Calculated properties

Crystal & Space group & Case & Theory & Remark & Result \\
\hline
Rb20Ge5O4 & I222 & wavelength: 633, thickness: 10 & DFT (PBEsol) & - & a* value 11; colour coordinate b* 4; C*$_{ab}$ 11; flat-surface absorptance averaged over the solar spectrum 63 %; T$_{vis}$ (daylight, 10 nm thick film) 83 %; width of the energy window where the principal components of Re ε differ in sign 0.00 eV \\
Sc4O3N & Pm-3m & spin-orbit: if heavy & linear response in r2SCAN & - & electron-phonon coupling strength 0.56 \\
cubic intermetallic ScMgCu$_2$ & #225 & - & r2SCAN meta-GGA & - & electrical resistivity due to phonon scattering at 300 K in the direction of highest conductivity, calculated with r²SCAN 13.66 uOhm cm; ρ$_{max}$/ρ$_{min}$ over crystal directions in r2SCAN 1.00; Ziman resistivity ρ$_e$-ph at T = 77 K (r²SCAN) 2.45 uOhm cm; r2SCAN phonon-limited TCR at 300 K 0.356 % per K; τ$_{Drude}$ (300 K, r2SCAN) 10.6 fs; ħω_p (r²SCAN) 5.81 eV \\
Ta5Ir3O & P63/mcm & (11-22) surface & r2SCAN meta-GGA & - & work function Φ 4.32 eV \\
trigonal Y$_2$NF$_2$ & #164 & - & r2SCAN+D4 & - & smallest eigenvalue of the plasma frequency tensor 1.26 eV; plasma frequency anisotropy ω$_p$,mid/ω$_p$,max along the principal axes 1; flat-surface absorptance averaged over the solar spectrum 50 % \\
Ho3N2 & P-3m1 & - & r2SCAN+D4 & - & atomic volume 17.7 Å3/atom \\
Sc2MoC2Se & P-3m1 & (01-12) surface & r2SCAN meta-GGA & - & specific surface energy 0.80 J m⁻² \\
tetragonal SrCa$_3$Al$_2$Ge$_2$O$_{12}$ & #115 & - & r2SCAN+rVV10 & the magnetic order is undecided & highest magnetic moment on any atom 0.07 μB; saturation magnetization 0.04 T; unsigned degree of spin polarisation at E$_F$ 6 %; energy of the lowest non-ferromagnetic order relative to the ferromagnetic state 1 meV per magnetic atom \\
monoclinic Sr$_5$CaSn$_2$Se$_4$S$_4$ & #8 & - & r2SCAN+rVV10 & - & shear modulus of elasticity 26 GPa; Young modulus 66 GPa \\
TlBiTe2 & P63/mmc & - & HSE06 with spin-orbit coupling & - & energy gap E$_g$ from HSE06 with spin-orbit interaction 0.04 eV; E$_{inv}$ (HSE06, negative for inverted bands) -0.04 eV; HSE06 topological band gap 0.04 eV \\
orthorhombic silver bismuth oxide (AgBiO$_2$) & #39 & - & HSE06 hybrid DFT & - & theoretical electronic band gap 1.86 eV \\
orthorhombic intermetallic TaPdPt$_2$ & #59 & - & r2SCAN meta-GGA & - & magnetization M 0.00 μB/atom \\
ZrNiGe & F-43m & temperature: 300 & Boltzmann equation in PET-MAD, on a structure that the potential relaxed and DFT didn't & - & wave-like tunneling fraction of κ$_L$ at 300 K from the Boltzmann transport equation with a machine learning potential 0.72 %; four-phonon scattering fraction for heat-carrying phonons at 300 K (BTE, MLIP) 3.1 %; κ-weighted median phonon MFP (MLIP, BTE, 300 K) 30.4 nm; κ$_L$ along a at 300 K (MLIP, BTE) 15.06 W/mK; lattice contribution to the thermal conductivity along b at 300 K (Boltzmann transport, ML interatomic potential) 15.06 W/mK; MLIP-based BTE lattice thermal conductivity along c at 300 K 15.06 W/mK \\
In3Sn(PF6)3Cl2 & P1 & - & r2SCAN+rVV10 & - & formation energy per atom -2.47 eV/atom \\
rhombohedral cesium rubidium tin oxide (CsRbSn$_2$O$_3$) & #166 & - & r2SCAN+rVV10 & - & shear modulus of elasticity 23 GPa; Young modulus 55 GPa \\
K4NaCo12Te12 & Cmmm & - & r2SCAN meta-GGA & - & magnetization M 0.00 μB/atom \\